| formula | space group | method | computed smallest direct band-gap energy E$_g$,dir [eV] |
|---|---|---|---|
| TcClF$_3$ | Imm2 | r²SCAN+rVV10 | 1.96 |
| SbB$_2$O$_3$F$_3$ | C2 | HSE | 6.53 |